Calculated properties

## rhombohedral RbSnBr3 (R3c)
r2SCAN+rVV10 results
atomic volume: 36.8 Å^3/atom

## tetragonal SrS3 (P-42_1m)
HSE06+D3 results
atomic volume: 21.1 Å^3/atom

## orthorhombic RbH2AsO4
DFT (r2SCAN) results
atomic volume: 14.3 Å^3/atom

## monoclinic Pb2BrF3 (C2/m)
DFT (r2SCAN) results
atomic volume: 20.5 Å^3/atom

## tetragonal MgGa2GeN4 (I-42m)
hybrid DFT (HSE06) results
atomic volume: 11.5 Å^3/atom

## monoclinic NaBiP2S6 (P2_1)
DFT (r2SCAN) results
atomic volume: 23.0 Å^3/atom

## orthorhombic Si2P3 (Imm2)
DFT (r2SCAN) results
atomic volume: 20.0 Å^3/atom

## trigonal LiMo2H3 (P-3m1)
DFT (r2SCAN) results
atomic volume: 8.8 Å^3/atom

## rhombohedral BiPd2I2 (R3m)
DFT-PBE results
atomic volume: 29.7 Å^3/atom

## monoclinic BaB2C5 (C2)
DFT-PBEsol results
atomic volume: 13.1 Å^3/atom

## monoclinic Th2Al2C3 (C2/m)
DFT-PBEsol results
atomic volume: 15.4 Å^3/atom

## monoclinic Sr2ScVO6 (C2/m)
DFT-PBEsol results
atomic volume: 12.0 Å^3/atom